The Y–C complex (Y_Hf–C_O) in ferroelectric orthorhombic hafnium oxide (charge 0, spin 1/2, on the O site with 4 Hf at a mean 2.18 Å, about C1 symmetry, nucleus: Hf with 7 O at 1.99 to 2.26 Å, 4.54 Å from the atom with the most spin) was studied in r²SCAN on HSE06 geometries (remark: the electron may be partly the host's own), where its integrated spin magnetization in the atom's Voronoi volume equals 0.005 electrons. Within DD-PBE0 on HSE06 geometries, the vacancy–C complex (V_Si–C_Si) in beta-silicon carbide (3C polytype, charge -1, spin 3/2, about Cs symmetry, nucleus: Si with 4 C at 1.83 to 1.94 Å, 3.51 Å from the atom with the most spin, mean of 2 alike) is found to have an integrated spin magnetization in the atom's Voronoi volume of 0.008 electrons.